DFT results

formula & symmetry & case & functional & remark & result \\
\hline
rhombohedral SrPbF$_{6}$ & R$\bar{3}$, No. 148 & - & DFT-r2SCAN & doubtful: two programs disagree under PBEsol & hole mass (harmonic mean over directions) 3.852 m_e; Poisson's ratio (Hill average) 0.303 \\
ecandrewsite (ZnTiO$_{3}$) & - & (0001) plane strained biaxially by +3%, remaining dimensions unchanged & DFT-PBEsol & doubtful & hole mass (harmonic mean over directions) 1.552 m_e \\
InGaAl2BP5 & Cm & - & DFT-r2SCAN & - & hole mass (harmonic mean over directions) 0.413 m_e \\
rhombohedral ordered Sc$_{0.2}$In$_{0.4}$Al$_{0.4}$N & R3m, No. 160 & - & DFT-r2SCAN & - & hole mass (harmonic mean over directions) 0.511 m_e \\
C4H12Si & Pnma & at 4 GPa & rVV10 & - & hole mass (harmonic mean over directions) 1.472 m_e \\
orthorhombic SrS$_{3}$ & Aea2, No. 41 & +2.4% biaxial strain parallel to (001) & DFT-PBEsol & - & hole mass (harmonic mean over directions) 0.658 m_e; energy relative to the unstrained cell 5.036 meV/atom; mean in-plane stress, positive in tension 1.390 GPa \\
rhombohedral LiYTi$_{2}$O$_{6}$ & R3, No. 146 & lattice parameters set to LiScTi$_{2}$O$_{6}$ values & DFT-HSE06 & doubtful & hole mass (harmonic mean over directions) 3.035 m_e \\
rhombohedral SrBiFeTiO$_{6}$ & R3, No. 146 & - & DFT-r2SCAN & not the ground state; doubtful & hole mass (harmonic mean over directions) 1.090 m_e \\
monoclinic KInAs & C2/m, No. 12 & - & DFT-r2SCAN & - & hole mass (harmonic mean over directions) 0.732 m_e; shear modulus (Hill average) 11.50 GPa; Young's modulus (Hill average) 30.25 GPa; Poisson's ratio (Hill average) 0.315; longitudinal speed of sound in a polycrystal 3.240 km/s \\
monoclinic ordered Zr$_{0.5}$Hf$_{0.5}$S$_{1.75}$Se$_{0.25}$ & Cm, No. 8 & - & DFT-r2SCAN & - & hole mass (harmonic mean over directions) 0.542 m_e \\
C6H6I2N2O & P-1 & - & N12 & doubtful & hole mass (harmonic mean over directions) 4.409 m_e \\
rhombohedral KIrSe$_{2}$ & R$\bar{3}$m, No. 166 & lattice parameters set to KIrS$_{2}$ values & DFT (LDA) & - & hole mass (harmonic mean over directions) 0.608 m_e \\
keatite (SiO2) & P43212 & -0.75% uniaxial strain along [001] & DFT-PBEsol & doubtful & hole mass (harmonic mean over directions) 3.382 m_e \\
tetragonal CaGa$_{2}$S$_{4}$ & I4/m, No. 87 & - & DFT-HSE06 & doubtful & hole mass (harmonic mean over directions) 0.807 m_e \\
Ga2AlSb3 & Cm & - & DFT-r2SCAN & - & hole mass (harmonic mean over directions) 0.098 m_e \\
tetragonal ordered Ba$_{0.25}$Sr$_{0.25}$Ca$_{0.5}$Se$_{2}$ & P422, No. 89 & lattice parameters set to BaSrCa$_{2}$Te$_{8}$ values & DFT-r2SCAN & - & hole mass (harmonic mean over directions) 0.579 m_e \\